Computed values

| Compound | Symmetry | Case | Theory | Remark | Result |
|---|---|---|---|---|---|
| beta-gallium(III) oxide | C2/m | Zn_Ga–Zn_Ga center, lowest-energy structure taken separately for each charge | HSE06 hybrid DFT | the supercell may bias an open shell's anisotropy; not checked against measurements | change in defect formation energy at -1.5% volumetric strain under hydrostatic deformation, charge state -1, Fermi level at the VBM 116 meV; change in defect formation energy at +1.5% volumetric strain under hydrostatic deformation, charge state -1, Fermi level at the VBM -118 meV; ΔE_form (-2% biaxial strain, (001) plane, q = -1, EF at VBM) 192 meV; ΔE_form (+2% biaxial strain, (001) plane, q = -1, EF at VBM) -363 meV; ΔEf (q = -1, EF = E_VBM) at -1% strain under uniaxial stress along [100] 52 meV; ΔEf (q = -1, EF = E_VBM) at +1% strain under uniaxial stress along [100] -57 meV |
| HfO2 | Pca21 | Mg on Hf's site next to Sc on Hf's site, in its lowest form at each charge | HSE06 hybrid DFT | the pair may not be bound; not checked against measurements | change in defect formation energy at -1.5% volumetric strain under hydrostatic deformation, charge state -3, Fermi level at the VBM 90 meV; change in defect formation energy at +1.5% volumetric strain under hydrostatic deformation, charge state -3, Fermi level at the VBM -92 meV; ΔE_form (-2% biaxial strain, (001) plane, q = -3, EF at VBM) -20 meV; ΔE_form (+2% biaxial strain, (001) plane, q = -3, EF at VBM) -123 meV; ΔEf (q = -3, EF = E_VBM) at -1% strain under uniaxial stress along [100] -46 meV; ΔEf (q = -3, EF = E_VBM) at +1% strain under uniaxial stress along [100] 33 meV |
| beta-Si3N4 | P63/m | Mg on Si's site next to P on Si's site, in its lowest form at each charge | HSE06 hybrid DFT | the supercell may bias an open shell's anisotropy; not checked against measurements | change in defect formation energy at -1.5% volumetric strain under hydrostatic deformation, charge state +1, Fermi level at the VBM 157 meV; change in defect formation energy at +1.5% volumetric strain under hydrostatic deformation, charge state +1, Fermi level at the VBM -161 meV; ΔE_form (-2% biaxial strain, (001) plane, q = +1, EF at VBM) 290 meV; ΔE_form (+2% biaxial strain, (001) plane, q = +1, EF at VBM) -385 meV; ΔE_form (-1% strain, uniaxial stress ∥ [100], q = +1, EF at VBM, most stable orientation) 19 meV; ΔE_form (+1% strain, uniaxial stress ∥ [100], q = +1, EF at VBM, most stable orientation) -75 meV |
| HfZrO4 | Pc | Sc on Hf's site next to Ta on Hf's site, an ordered alloy, in its lowest form at each charge | HSE06 hybrid DFT | not checked against measurements | change in defect formation energy at -1.5% volumetric strain under hydrostatic deformation, charge state 0 -68 meV; change in defect formation energy at +1.5% volumetric strain under hydrostatic deformation, charge state 0 58 meV; E_form(ε_biax = -2%) − E_form(ε_biax = 0), (001) plane, q = 0 -152 meV; E_form(ε_biax = +2%) − E_form(ε_biax = 0), (001) plane, q = 0 68 meV; ΔEf (q = 0) at -1% strain under uniaxial stress along [100] -15 meV; ΔEf (q = 0) at +1% strain under uniaxial stress along [100] 7 meV |
| alpha-aluminum oxide | R-3c | V_Al–C_Al center, lowest-energy structure taken separately for each charge | HSE06 hybrid DFT | not checked against measurements | change in defect formation energy at -1.5% volumetric strain under hydrostatic deformation, charge state -2, Fermi level at the VBM 135 meV; change in defect formation energy at +1.5% volumetric strain under hydrostatic deformation, charge state -2, Fermi level at the VBM -162 meV; ΔE_form (-2% biaxial strain, (001) plane, q = -2, EF at VBM) -207 meV; ΔE_form (+2% biaxial strain, (001) plane, q = -2, EF at VBM) -418 meV; ΔE_form (-1% strain, uniaxial stress ∥ [100], q = -2, EF at VBM, most stable orientation) -29 meV; ΔE_form (+1% strain, uniaxial stress ∥ [100], q = -2, EF at VBM, most stable orientation) -66 meV |
| 4H-SiC | P63mc | F on C's site next to Ti on Si's site, in its lowest form at each charge | HSE06 hybrid DFT | not checked against measurements | change in defect formation energy at -1.5% volumetric strain under hydrostatic deformation, charge state +1, Fermi level at the VBM 158 meV; change in defect formation energy at +1.5% volumetric strain under hydrostatic deformation, charge state +1, Fermi level at the VBM -157 meV; ΔE_form (-2% biaxial strain, (001) plane, q = +1, EF at VBM) 389 meV; ΔE_form (+2% biaxial strain, (001) plane, q = +1, EF at VBM) -271 meV; ΔE_form (-1% strain, uniaxial stress ∥ [100], q = +1, EF at VBM, most stable orientation) 96 meV; ΔE_form (+1% strain, uniaxial stress ∥ [100], q = +1, EF at VBM, most stable orientation) -50 meV |
| wurtzite GaN | P63mc | Mn on Ga's site next to a vacancy of N, in its lowest form at each charge | HSE06 hybrid DFT | not checked against measurements | change in defect formation energy at -1.5% volumetric strain under hydrostatic deformation, charge state -1, Fermi level at the VBM -34 meV; ΔE_form (-2% biaxial strain, (001) plane, q = -1, EF at VBM) -356 meV; ΔE_form (-1% strain, uniaxial stress ∥ [100], q = -1, EF at VBM, most stable orientation) -89 meV; ΔE_form (+1% strain, uniaxial stress ∥ [100], q = -1, EF at VBM, most stable orientation) -77 meV |
| low quartz (silica) | - | H_i–Al_Si center, lowest-energy structure taken separately for each charge | HSE06 hybrid DFT | the supercell may bias an open shell's anisotropy; not checked against measurements | change in defect formation energy at -1.5% volumetric strain under hydrostatic deformation, charge state +1, Fermi level at the VBM 39 meV; change in defect formation energy at +1.5% volumetric strain under hydrostatic deformation, charge state +1, Fermi level at the VBM -35 meV; ΔE_form (-2% biaxial strain, (001) plane, q = +1, EF at VBM) 114 meV; ΔE_form (+2% biaxial strain, (001) plane, q = +1, EF at VBM) -106 meV; ΔE_form (-1% strain, uniaxial stress ∥ [100], q = +1, EF at VBM, most stable orientation) -1 meV; ΔE_form (+1% strain, uniaxial stress ∥ [100], q = +1, EF at VBM, most stable orientation) -36 meV |
| rutile GeO2 | P42/mnm | Os on Ge's site, in its lowest form at each charge | HSE06 hybrid DFT | the spin is unsure; the supercell may bias an open shell's anisotropy; not checked against measurements | change in defect formation energy at -1.5% volumetric strain under hydrostatic deformation, charge state +1, Fermi level at the VBM 123 meV; change in defect formation energy at +1.5% volumetric strain under hydrostatic deformation, charge state +1, Fermi level at the VBM -116 meV; ΔE_form (-2% biaxial strain, (001) plane, q = +1, EF at VBM) 157 meV; ΔE_form (+2% biaxial strain, (001) plane, q = +1, EF at VBM) -130 meV; ΔEf (q = +1, EF = E_VBM) at -1% strain under uniaxial stress along [100] 12 meV; ΔEf (q = +1, EF = E_VBM) at +1% strain under uniaxial stress along [100] -27 meV |